At the phonons alone in r2SCAN, at 300 K level, orthorhombic Ti3Ru2OsP3 [#38] shows an electron mean free path λ at 300 K (r2SCAN) of 0.7 nm. At the phonons alone in r2SCAN, at 300 K level, Sc2O [C2/c] shows an electron mean free path λ at 300 K (r2SCAN) of 3.7 nm. At the phonons alone in r2SCAN, at 300 K level, ScNbB4 [P6/mmm] shows an electron mean free path λ at 300 K (r2SCAN) of 25.3 nm. According to phonons alone in r2SCAN, at 300 K, trigonal Sc4Nb5C4N5 [#164] has an electron mean free path λ at 300 K (r2SCAN) of 4.3 nm. According to phonons alone in r2SCAN, at 300 K, tetragonal KCo2As2 [#139] has an electron mean free path λ at 300 K (r2SCAN) of 10.7 nm. According to phonons alone in r2SCAN, at 300 K, cubic ordered Hf0.25Ti0.75N [#221] has an electron mean free path λ at 300 K (r2SCAN) of 3.1 nm. At the phonons alone in r2SCAN, at 300 K level, orthorhombic HoVB4 [#65] shows an electron mean free path λ at 300 K (r2SCAN) of 15.5 nm. According to phonons alone in r2SCAN, at 300 K, trigonal ZrNb2 [#164] has an electron mean free path λ at 300 K (r2SCAN) of 1.5 nm. At the phonons alone in r2SCAN, at 300 K level, Ti4GeB2N2 [P-6m2] shows an electron mean free path λ at 300 K (r2SCAN) of 5.3 nm. At the phonons alone in r2SCAN, at 300 K level, trigonal V2NH [#164] shows an electron mean free path λ at 300 K (r2SCAN) of 2.7 nm. At the phonons alone in r2SCAN, at 300 K level, tetragonal BaIr2As2 [#139] shows an electron mean free path λ at 300 K (r2SCAN) of 3.5 nm. At the phonons alone in r2SCAN, at 300 K level, cubic ScHf3C4 [#221] shows an electron mean free path λ at 300 K (r2SCAN) of 17.9 nm. At the phonons alone in r2SCAN, at 300 K level, hexagonal HoScB4 [#191] shows an electron mean free path λ at 300 K (r2SCAN) of 10.7 nm. According to phonons alone in r2SCAN, at 300 K, Zr2InN [P63/mmc] has an electron mean free path λ at 300 K (r2SCAN) of 6.6 nm. At the phonons alone in r2SCAN, at 300 K level, hexagonal Ni9In7Ga2 [#191] shows an electron mean free path λ at 300 K (r2SCAN) of 13.2 nm. According to phonons alone in r2SCAN, at 300 K, trigonal SrZr2N3 [#164] has an electron mean free path λ at 300 K (r2SCAN) of 4.9 nm.